The band of the bend of OH bonded to Si (mixed with the Si-O stretch of OH bonded to Si; motion of the slab's own bonds; 2 modes per cell) at the reacting site before the step O-H* + SiMe2(NMe2)2 → O-SiMe2(NMe2)* + HNMe2 on α-cristobalite SiO$_{2}$(101) surface with 4.9 single silanol groups per nm² (1.6 nm² cell) was studied in rev-vdW-DF2 (remark: not checked against measurements), where its infrared intensity (per cell, field normal to the surface) equals 27 km/mol.